DFT results

[PET-OMat-S (machine-learned potential)] Nb2CoNiSi2 (R-3m): frequency of the lowest Γ-point optical mode (negative values denote imaginary frequencies) = 82.96 cm^-1
[PET-MAD-S 1.6+D3(BJ) (machine-learned potential)] C6H8N2 (P2_1/c): frequency of the lowest Γ-point optical mode (negative values denote imaginary frequencies) = 71.45 cm^-1
[PET-OMat-S (machine-learned potential)] Pb4ZnSe2Te3 (I4mm): frequency of the lowest Γ-point optical mode (negative values denote imaginary frequencies) = -99.21 cm^-1
[vdW-DF-cx] TlHCl2 (P2_1/m) (remark: doubtful: it relaxed to a cell whose proportions differ from the given one's by over 8%): frequency of the lowest Γ-point optical mode (negative values denote imaginary frequencies) = 18.56 cm^-1
[PBEsol] In3VO4 (Imm2): frequency of the lowest Γ-point optical mode (negative values denote imaginary frequencies) = 16.10 cm^-1
[SevenNet-l3i5 (machine-learned potential)] Be2CuInTe4 (I-42m): frequency of the lowest Γ-point optical mode (negative values denote imaginary frequencies) = 59.96 cm^-1
[PBEsol] Au2CoSn (F-43m): frequency of the lowest Γ-point optical mode (negative values denote imaginary frequencies) = 92.73 cm^-1
[PET-OMat-S (machine-learned potential)] RuNi3Cu2 (P3m1): frequency of the lowest Γ-point optical mode (negative values denote imaginary frequencies) = 63.94 cm^-1
[MEAM (force field)] Co3Ni (R-3m): frequency of the lowest Γ-point optical mode (negative values denote imaginary frequencies) = 110.7 cm^-1
[LDA] MnAu5Sb (P4/mmm): frequency of the lowest Γ-point optical mode (negative values denote imaginary frequencies) = 50.28 cm^-1
[EAM (force field)] tetrataenite (FeNi), under an applied pressure of 2 GPa: frequency of the lowest Γ-point optical mode (negative values denote imaginary frequencies) = 384.2 cm^-1
[rigid-ion Morse (force field)] Ba3GeO5 (P-43m): frequency of the lowest Γ-point optical mode (negative values denote imaginary frequencies) = 45.62 cm^-1